monoclinic Sn₂PtS₂Se₄ (space group Cm), nanosheet, 2 layers / HSE06@PBE (remark: doubtful) / EA 4.81 eV
tetragonal SnSSe (space group I4₁md), (110) facet, 10.6 Å film / DFT (LDA) / EA 5.50 eV
rutile GeO2 (space group P42/mnm), (100) surface, 9.0 Å film / DFT (LDA) / EA 6.59 eV
beta-silicon nitride, (0001) facet, 5.9 Å film / DFT-PBE / EA 3.88 eV [lab value: Si3N4 (amorphous): electron affinity 2.1 eV]